Simulation summary

La_Si near the interface of SiO2 with the polar (0001) and (000-1) faces of 4H-SiC, interface 2: SiO2 on C-face 4H-SiC(000-1), depth in SiC: 0.9 Å, nearest neighbors of site: 4 C / HSE (remark: one site in one model; includes a wider rearrangement of the stack) / vertical charge transition level (charge 0 to -1) above the valence-band maximum of 4H-SiC: 2.35 eV / Franck-Condon relaxation energy in charge state -1 after the vertical transition from 0: 0.50 eV / vertical charge transition level (charge -1 to 0) above the valence-band maximum of 4H-SiC: 1.37 eV / Franck-Condon relaxation energy in charge state 0 after the vertical transition from -1: 0.48 eV / offset ΔQ of the potential energy minima in the configuration coordinate diagram, 0/-1: 1.2 amu^½ Å